Calculated properties

With one-shot HSE06 on r2SCAN+rVV10 orbitals and geometries, we obtain for an unsupported (010) nanosheet comprising 6 cationic layers of orthorhombic Pca21-HfO2 (c as polar axis, both surfaces N-substituted, each with 1 × 2 N replacing 1 × 3 O per 26 Å²) (remark: this method missed its lab check; the k-mesh can miss a band edge) an ionization energy from the bulk VBM averaged over both surfaces of 8.32 eV.
Calculations on a T-phase (P42/nmc) ZrO2 (101) film with 5 layers of metal ions and vacuum on both sides (pristine surface, indexed using lattice parameters 3.6, 3.6 and 5.2 Å) with r2SCAN+rVV10 (remark: not checked against measurements; the k-mesh can miss a band edge) yield an average ionization potential of the two surfaces of 7.15 eV, an electron affinity averaged over both surfaces of 2.92 eV and a calculated VBM–CBM gap (counting any surface states) of 4.22 eV.
Calculations on a free-standing (011) film of 8 cation layers cut from polar orthorhombic (Pca21) Hf0.5Zr0.5O2 (polar axis c, Hf and Zr in alternate planes, at +1.5% biaxial strain, with 1 × (OH⁻ added on the positive face and H⁺ added on the negative face) per 39 Å² cell) with r2SCAN+rVV10 (remark: not checked against measurements; sensitive to the arrangement of H; the k-mesh can miss a band edge) yield an ionization potential of the positively poled surface of 6.86 eV, an IE of the P⁻ face of 5.41 eV, a P+ surface electron affinity of 3.23 eV, an electron affinity E_vac − EC on the side with negative bound polarization charge of 1.78 eV and a calculated VBM–CBM gap (counting any surface states) of 3.62 eV.